First-principles data

monoclinic HfO2 (P21/c), C on Hf's site, neutral, C relaxed off the site, like an interstitial beside a vacancy, 1e20 defects/cm³, averaged over directions
functional: PBEsol (partly with r²SCAN force constants) + T-matrix and Boltzmann transport
remark: the same calculation in r2SCAN missed its lab check; the host's anharmonic force constants fit less well than usual
lattice thermal conductivity at 200 K: 13.2 W/(m K)
lattice thermal conductivity at 400 K: 7.46 W/(m K)
lattice thermal conductivity at 600 K: 5.40 W/(m K)

a free-standing (101) film of 3 cation layers cut from tetragonal (P42/nmc) Hf0.5Zr0.5O2, indexed on a 3.6 × 3.6 × 5.2 Å cell, Hf and Zr in alternate planes, bare
functional: r²SCAN+rVV10
remark: not checked against measurements; it may have no barrier to the lower form; only metastable
surface stress along the cell's 7.16 Å edge (positive if tensile): 5.82 N/m
surface stress perpendicular to the cell's 7.16 Å edge (positive if tensile): 4.92 N/m
magnitude of the shear surface stress along the cell's 7.16 Å edge: 0.15 N/m

CH3CH2CH2CH(ads) → CH3CH2CH2C(ads) + H(ads) on TiSi(210) (Si termination, b < c < a setting)
functional: optB88-vdW//rev-vdW-DF2
remark: not checked against measurements
reaction energy (each species adsorbed separately): 0.39 eV

clean Rh(111), C atom (in C8H10O2Ru; bonded to 3 C and Ru; one of 2 alike) of the adsorbed product of the step Ru(dmbd)(CO)3 → Ru(dmbd)(CO)2* + CO* (dmbd = 2,3-dimethylbutadiene), 1.01 nm⁻² coverage
functional: r²SCAN on r²SCAN+rVV10 geometries
remark: the product may have lower forms; a charge-transfer final state, so the main line may lie higher
Bader charge of C (with the core hole, counting its charge): -1.21 e
adsorbate's gain of Bader electrons with the core hole (which overstates the charge transfer): 0.84

SiCl2F2 adsorbed on Si/Ti-terminated C54-TiSi2(131) (axes a < b < c)
functional: rev-vdW-DF2
zero-point energy change on adsorption: 0.02 eV
net Bader charge on the adsorbate: -0.06 e
work function change on adsorption (one adsorbate per 1.11 nm²): -0.36 eV
highest harmonic wavenumber of the adsorbate: 923 cm-1

amorphous In-Ga-Zn-O (In:Ga:Zn = 1:3:6), Zn atom (neighbours O at 1.99, 2.04 and 2.06 Å; H at 1.71 Å; nearest metal Ga at 3.13 Å; 1.71 Å from the defect) at an O vacancy holding one H (charge 0; as H on metal; the missing O was bonded to 4 Zn; nearest metals Zn at 2.0 Å, Zn at 2.0 Å, Zn at 2.0 Å, Zn at 2.2 Å and Zn at 3.2 Å)
functional: LAK on r²SCAN geometries
remark: not checked against measurements; a learned potential made the glass; it may ionize in a larger cell; the isotropic part lacks core polarization; this form is never the stable one in HSE06
isotropic ⁶⁷Zn hyperfine coupling: -19.1 MHz
principal ⁶⁷Zn hyperfine value (smallest in size): -16.6 MHz
principal ⁶⁷Zn hyperfine value (middle in size): -19.3 MHz
principal ⁶⁷Zn hyperfine value (largest in size): -21.5 MHz

amorphous In-Ga-Zn oxide (In:Ga:Zn = 2:1:1), Ga atom (neighbours O at 1.83, 1.84 and 1.90 Å; H at 1.64 Å; nearest metal Zn at 2.84 Å; 1.64 Å from the defect) at an O vacancy holding two H (charge +2; as one H on metal and a hydroxyl; the missing O was bonded to 2 Ga and 1 Zn; nearest metals Ga at 1.8 Å, Ga at 1.9 Å, Zn at 2.1 Å, Ga at 2.5 Å and Ga at 3.7 Å)
functional: LAK ΔSCF on r²SCAN geometries
remark: not checked against measurements; a learned potential made the glass; without the cell's charged background, about 0.2 eV higher per unit of positive charge
core-level Ga 2p binding-energy shift (relative to its element's mean in the defect-free film): 0.34 eV

reduced-density amorphous InGaZnO4 (ρ = 5.24 g cm⁻³), In atom (bonded to 6 O; 3.58 Å from the defect) at an O vacancy holding one H (charge +1; as H on metal; the missing O was bonded to 2 In and 1 Ga; nearest metals In at 2.0 Å, Ga at 2.0 Å, In at 2.1 Å, Ga at 3.0 Å and In at 3.5 Å)
functional: DFT (r2SCAN)
remark: not checked against measurements; a learned potential made the glass; without the cell's charged background, about 0.2 eV higher per unit of positive charge; with the core hole its sign may differ
initial-state In 1s binding-energy shift (relative to its element's mean in the defect-free film): 0.12 eV
initial-state In 1s binding-energy shift (relative to the same atom without the defect): 0.09 eV

loss of one H atom from adsorbed CH2CHCC to the Ru(10-15) surface, leaving CHCHCC* and H*
functional: RPBE//rev-vdW-DF2
remark: not checked against measurements
reaction energy (each species adsorbed separately): 0.15 eV

amorphous oxide of Ga and Zn in the atomic ratio 5:1, Ga atom (neighbours O at 1.78, 1.84, 1.90 and 1.91 Å; nearest metal Ga at 2.92 Å; 4.43 Å from the defect) at an O vacancy (charge +1; the missing O was bonded to 3 Ga; nearest metals Ga at 1.5 Å, Ga at 1.9 Å, Ga at 2.2 Å, Ga at 3.2 Å and Ga at 3.6 Å)
functional: LAK on r²SCAN geometries
remark: a learned potential made the glass; this form is never the stable one in HSE06
net s spin on the atom (in its PAW sphere): 0.001 electrons
net p spin on the atom (in its PAW sphere): 0.002 electrons
net d spin on the atom (in its PAW sphere): 0.001 electrons

Ag3 cluster adsorbed on monolayer WS2, not reacted with the substrate
functional: rev-vdW-DF2
remark: the same calculation in r2SCAN+rVV10 missed its lab check
energy of the heaped or upright form less the flat-lying form: -0.28 eV

α-cristobalite SiO2(101) with a single-silanol density of 4.9 nm⁻², band of the O-H stretch of OH bonded to Hf (the higher in wavenumber of 2 such; one mode per cell) at the reacting site after the step Hf-O-H* + SiH3(NiPr2) → Hf-O-SiH3* + HNiPr2 (earlier: HfCl4 binds at O-H and loses Cl as HCl, then H2O replaces the grafted group's Cl with OH, releasing HCl (three times)), 1.6 nm² per periodic cell
functional: rev-vdW-DF2
remark: such values missed their lab check in r2SCAN+rVV10; the product may have lower forms
harmonic wavenumber: 3728 cm-1

pristine TiN(100), reaction [C2H3O2]* + Ru(C6H6)(chd) → [C2H3O2]Ru(C6H6)* + chd (Ru(C6H6)(chd) = (benzene)(1,3-cyclohexadiene)ruthenium) at a full inhibitor layer of acetic acid (bound by AcOH → C2H3O2* + ½ H2; 5.6 per nm²), in-plane cell area 1.78 nm²
functional: rev-vdW-DF2//r²SCAN+rVV10
remark: not checked against measurements; a spectator ligand has slipped on or left its metal
reaction energy (from the separated reactants to the adsorbed products): 3.12 eV
reaction energy (from the separated reactants to the separated products): 3.53 eV

loss of one H atom from adsorbed CH3C(O)CHCCHC to the Ir(111) surface, leaving CH2C(O)CHCCHC* and H*
functional: rev-vdW-DF2
C-H distance in the transition state (breaking bond): 1.46 Å
magnitude of the transition state's imaginary frequency (rigid slab): 789 cm-1
net Bader charge on the adsorbate in the transition state: -0.80 e
zero-point correction to the forward barrier: -0.15 eV

gas-phase dissociation GaMe3(CO) → GaMe2(CO) + CH3
functional: PBE0-D3(BJ)//ωB97X-D3(BJ)
remark: not checked against measurements
bond dissociation energy at 0 K: 2.70 eV

the reaction MoI* + H* → Mo* + HI* on Si-terminated Mo3Si(110)
functional: rev-vdW-DF2
remark: this method puts whole depositions too far uphill
reaction energy (each species adsorbed separately): 1.71 eV

TaB2 (P6/mmm), H migration by the interstitial mechanism
functional: RPBE on rescaled r²SCAN geometries
remark: not checked against measurements; the real crystal is probably full of vacancies, unlike this ideal one
migration barrier for diffusion within the (001) plane (without zero-point energy): 0.40 eV
migration barrier for diffusion within the (001) plane (with zero-point energy from r2SCAN): 0.39 eV

gas-phase reaction SiCl3(OMe) → SiHCl3 + HCHO
functional: transition-state theory on PBE0-D3(BJ)
remark: not checked against measurements
log10 of the high-pressure rate constant in s⁻¹ (200 °C): -23.7
log10 of the high-pressure rate constant in s⁻¹ (300 °C): -17.3
log10 of the high-pressure rate constant in s⁻¹ (400 °C): -12.8

gaseous BiO, name: bismuth monoxide
functional: ωB97M-V without VV10//ωB97X-D3(BJ)
remark: not checked against measurements
mean static electronic polarizability: 7.33 Å³

ferroelectric LiTaO3 (R3c), In on Ta's site, with the pure elements as reservoirs
functional: hybrid DFT (HSE06)
remark: a hybrid suits this metal reservoir poorly; not checked against measurements
formation energy with Fermi level in mid gap: 6.65 eV
most stable charge with Fermi level in mid gap: -2 e
formation energy with Fermi level at valence band top (charge +4): 5.34 eV
formation energy with Fermi level at valence band top (charge +3): 5.95 eV
formation energy with Fermi level at valence band top (charge +2): 7.04 eV
formation energy with Fermi level at valence band top (charge -2): 12.14 eV

the reaction HN(CH3)2* → N(CH3)2* + H* on Al/Rh-terminated RhAl(110)
functional: RPBE//rev-vdW-DF2
activation barrier from the adsorbed reactant: 1.10 eV
energy of the transition state relative to the gas-phase reactant: 0.74 eV

transition state in the aqueous cleavage of the Si-H bond of SiH(SiH3)2-H (a cluster model of silicon) by HF with HCl, 3 further explicit waters, etchant at 1 mol/L, its parts already together, direct path with no adduct; at this point: Si-F forms, Si-H breaks and 3 H transfers
functional: B3LYP-D4/C-PCM
Si-H distance (bond to the leaving group): 1.721 Å
magnitude of the imaginary frequency: 879 cm-1
Si-F distance (forming bond): 1.809 Å
angle between the forming bond and the bond to the leaving group: 179 degrees

reactant complex of the gas-phase reaction HCl + Si(NH2)3 → H + SiCl(NH2)3, doublet; second reactant: a molecular model of a K centre, which is a threefold Si with an unpaired electron; surface modeled: silicon nitride
functional: PW6B95-D3(BJ)//ωB97X-D3(BJ)
remark: not checked against measurements
enthalpy at 298 K relative to the separated reactants: -29.3 kJ/mol

Pd3In (Pm-3m), orientation-averaged, single crystal, diffuse surface scattering (p = 0)
functional: r²SCAN with spin–orbit coupling + a Boltzmann size-effect model
remark: not checked against measurements; its bulk resistivity comes from a calculation that missed its lab check
square-wire resistivity at 295 K (5 nm wide): 32.6 μΩ cm
square-wire resistivity at 295 K (10 nm wide): 21.8 μΩ cm
square-wire resistivity at 295 K (20 nm wide): 16.2 μΩ cm
square-wire resistivity at 295 K (50 nm wide): 12.8 μΩ cm

perovskite SrHfO3 with 1 Ca for Hf and 1 O vacancy in 8 formula units, lowest arrangement found, stress-free, space group P1
functional: r²SCAN+rVV10
remark: not checked against measurements
share of O in the valence band edge: 0.92
share of Hf in the valence band edge: 0.05
share of Hf in the conduction band edge: 0.31
share of O in the conduction band edge: 0.28
share of Sr in the conduction band edge: 0.26
share of Ca in the conduction band edge: 0.15

wurtzite aluminum nitride, substitutional arsenic on the aluminum site (As(Al)), direction-averaged, q = +2, n_def = 1e20 cm⁻³, carrier-phonon scattering not included
functional: r²SCAN + T-matrix and Boltzmann transport
remark: this method missed its lab check on dopants that give free carriers; the defect's scattering is probably a little low
reduction of the lattice thermal conductivity at 300 K: 48 %
added thermal resistivity at 300 K: 2.6 m K/kW

thermal ALD of RuSi on Ru/Si-terminated CsCl-type RuSi(110) from Ru(acac)2(CO)2, then SiH3CH3, doses: 10 Pa for 2 s then 100 Pa for 10 s, with 5 s purges, acac: acetylacetonate
functional: a mean-field microkinetic model on rev-vdW-DF2 (worse than guessing on published processes)
remark: this model missed its lab check; the model has no sink for the precursor's carbon, so any that stays limits growth; saturation is unsure, as dense layers rebuild the surface; no growth of RuSi, with solid C favoured; that may be false, as this functional puts deposition too far uphill; not yet steady
net Ru growth per cycle (100 °C): 0.00 atoms/nm²
net Si growth per cycle (100 °C): 0.0079 atoms/nm²

LuNi (Pnma), r2SCAN-optimized geometry with lattice parameters b < c < a
functional: PBEsol + Boltzmann transport with a constant mean free path
remark: the same calculation in r2SCAN missed its lab check; so anisotropic that a polycrystal's value can lie far from the mean
apparent carrier density from the size of the mean Hall coefficient at 295 K: 14.1 ×10²² cm⁻³
Hall mobility at 295 K per nm of mean free path: 0.325 cm²/(V s)

orthorhombic antipolar HfO2 (space group No. 61, Pbca) containing lutetium on 3.12% and niobium on 3.12% of its cation sites, fully relaxed, single Hf30LuNbO64 SQS
functional: DFT (r2SCAN)
remark: not checked against measurements
energy relative to the polar Pca21 phase: -15.7 meV per formula unit

amorphous MoO3 with 4.1 OH per nm² (a model of molybdenum's native oxide) versus amorphous SiO2 with 4.1 OH per nm², initial uptake of (ethylcyclopentadienyl)(pyrrolyl)ruthenium with no inhibitor, precursor at 10 Pa
functional: transition-state theory on HSE06-D3(BJ)//r²SCAN+rVV10 (no better than guessing on published processes)
remark: r2SCAN+rVV10 missed its lab check on sticking probabilities; first steps on ideal surfaces, not a film's selectivity; one patch of a glass that a learned potential made; the limits are for a further step that takes 1 s or no time; the slab has a lower form; this approach missed its lab check on selectivity; uptake on SiO2 is rough; uptake on oxidised Mo is rough
lower limit of log10 of the uptake rate on oxidised Mo over that on SiO2 (150 °C): -0.2
lower limit of log10 of the uptake rate on oxidised Mo over that on SiO2 (250 °C): -3.3
lower limit of log10 of the uptake rate on oxidised Mo over that on SiO2 (350 °C): 0.1
upper limit of log10 of the uptake rate on oxidised Mo over that on SiO2 (150 °C): 6.1
upper limit of log10 of the uptake rate on oxidised Mo over that on SiO2 (250 °C): 5.1
upper limit of log10 of the uptake rate on oxidised Mo over that on SiO2 (350 °C): 4.4

clean Mo(110), reaction NMe2* → MeN=CH2* + H* (ligand's decomposition on a metal; following HNMe2 → NMe2* + H), in-plane supercell area 1.12 nm²
functional: r²SCAN+rVV10
activation barrier: 0.60 eV
reverse barrier: 1.10 eV

clean W(110), reaction H2 → H* + H* (dissociative adsorption), in-plane supercell area 1.13 nm²
functional: r²SCAN+rVV10
H-H distance at the transition state (a bond that the reaction breaks): 1.15 Å
lower bound on the transition state's imaginary frequency: 955 cm-1